Simulation summary

| Compound | Case | Functional | Remark | Result |
|---|---|---|---|---|
| MeCHO adsorbed on bare Mo(110) | coverage 0.89 per nm², intact | vdW-DF2 | - | shortest bond from adsorbate O to surface Mo 2.12 Å |
| EtCpH adsorbed on the Ru(10-11) surface | EtCpH: 1-ethylcyclopentadiene | optB88-vdW//rev-vdW-DF2 | the same calculation in rev-vdW-DF2 missed its lab check | adsorption energy (negative if bound) -2.65 eV; formation energy (against CH4(g) and H2(g)) 4.43 eV |